Calculated properties

formula & symmetry & theory & ρλ product along the least favorable axis [×10⁻¹⁶ Ω m²] \\
\hline
tetragonal Al3Pd12Ti & P4/mmm & r2SCAN & 23.3 \\
Ba5Mg4Ag4 & I4/m & r2SCAN & 32.9 \\